Calculated properties

At the PBEsol level, the CsBi$_2$F$_7$ (100) surface in Cmmm, #65 (3.6 Å film) shows an electron affinity (EA) of 2.96 eV.
According to LDA, the Ba$_2$CaFeO$_6$ (110) surface in Fm$\bar{3}$m, #225 (8.7 Å film) (remark: doubtful: it includes the strain energy of another functional's geometry) has a surface energy of 1.39 J/m^2.
At the r2SCAN level, the (11-20) surface of Cu3Al in P3m1 (6.6 Å film) shows a density of electronic states g(E) within roughly 0.2 eV on either side of the Fermi level of 0.233 states/eV per atom.
At the PET-OMat-S (machine-learned potential) level, Cu substituting for Ni (site 2 of 3) in Sr2Ni4Ga3Sn in C222 (1 in 12) shows a ΔE$_{sub}$ of 0.22 eV.
According to PET-OMAD-S (machine-learned potential), neutral $\mathrm{Te_{i}}$ in La$_2$PTe in R3m, #160 (28-atom cell, from the pure elements) has a formation energy E$_f$ of 0.38 eV.
At the PET-OMat-S (machine-learned potential) level, the (100) surface of In2AlAs2Sb in I-4m2 (6.5 Å film) shows a surface energy of 0.47 J/m^2.
According to PBEsol, the Ta$_2$WCo$_9$ (0001) surface in P$\bar{3}$m1, #164 (6.2 Å film) has a vacuum work function of 4.97 eV.
According to HSE06, neutral $\mathrm{Al_{Co}}$ in Sc$_2$CoAl$_3$ in P6$_3$/mmc, #194 (36-atom cell, from the pure elements) (remark: doubtful: it includes the strain energy of another functional's geometry) has a formation energy E$_f$ of 0.02 eV.